monoclinic FeRuTe₄ (P2/m, #10) by r2SCAN -> formation energy -0.22 eV/atom
Na2BeC4 (I-42d) by PBEsol -> formation energy 0.34 eV/atom
monoclinic Zr₃Se₄S₂ (C2/m, #12) by r2SCAN -> formation energy -1.65 eV/atom
MnCo3P2 (Pmn21) by PBE -> formation energy -0.57 eV/atom
monoclinic Li₄Mo₅O₁₀ (C2/m, #12) by r2SCAN+U -> formation energy -2.00 eV/atom
tetragonal Ba₂InO₃Cl (P4/nmm, #129) by r2SCAN -> formation energy -2.59 eV/atom
monoclinic chromium difluoride (P2₁/c, #14) by r2SCAN+U -> formation energy -2.62 eV/atom [experimental value: CrF2 (monoclinic, P21/c): formation enthalpy -775.3 kJ/mol (298 K)]
orthorhombic KLiO (Cmce, #64) by r2SCAN -> formation energy -1.57 eV/atom
Cr2V3Se6 (C2/m) by r2SCAN -> formation energy -0.94 eV/atom
rhombohedral NdCu₄Te₄ (R3̄m, #166) by r2SCAN+rVV10 -> formation energy -0.42 eV/atom
hexagonal tantalum(IV) selenide (P6₃/mmc, #194) by PBE -> formation energy -0.82 eV/atom
tetragonal NbW₂O₃ (P4/mmm, #123) by r2SCAN -> formation energy -1.49 eV/atom
tetragonal Ba₂Mn₃CoAs₄ (P4₂/mcm, #132) by r2SCAN -> formation energy -0.85 eV/atom
NpF4 (I422) by r2SCAN -> formation energy -3.98 eV/atom
C15 YNi₂ by PBE -> formation energy -0.43 eV/atom
cubic mercuric bromoiodide (P2₁3, #198) by r2SCAN+rVV10 -> formation energy -0.38 eV/atom
cubic KPbBiCl₆ (F4̄3m, #216) by r2SCAN+rVV10 -> formation energy -1.44 eV/atom
triclinic Co₂O₂(SO₄)·3H₂O (P1̄, #2) by r2SCAN+rVV10 -> formation energy -1.20 eV/atom
monoclinic Pt₂TeCl₄ (Pm, #6) by rev-vdW-DF2 -> formation energy -0.46 eV/atom
hexagonal FeCo₂H₂ (P6₃/mmc, #194) by PBE -> formation energy 0.00 eV/atom
monoclinic FeCoSb₄ (C2/m, #12) by PBE -> formation energy -0.09 eV/atom
hexagonal TiAsI₃Cl₄ (P6₃mc, #186) by r2SCAN+D4 -> formation energy -1.11 eV/atom
tetragonal Nd₂Ru₄Si₃P (P4mm, #99) by r2SCAN -> formation energy -1.01 eV/atom
orthorhombic MnCrVO₄ (Imma, #74) by r2SCAN+U -> formation energy -2.37 eV/atom
tetragonal TbTiSi (P4/nmm, #129) by r2SCAN -> formation energy -0.73 eV/atom
monoclinic Ti₃NiSi₃ (C2/m, #12) by r2SCAN -> formation energy -0.80 eV/atom
K2SiN2 (Ibam) by HSE06 -> formation energy -0.56 eV/atom
rhombohedral PbF₃ (R3̄, #148) by r2SCAN+rVV10 -> formation energy -2.33 eV/atom
hexagonal ReRu₂B₅ (P6̄m2, #187) by r2SCAN -> formation energy -0.40 eV/atom
monoclinic IrIBr₂ (C2/m, #12) by r2SCAN+rVV10 -> formation energy -0.32 eV/atom
CoFeVO4 (Imma) by r2SCAN -> formation energy -1.89 eV/atom
trigonal Cs₃Bi₃O₈ (P3̄m1, #164) by r2SCAN+D3 -> formation energy -1.24 eV/atom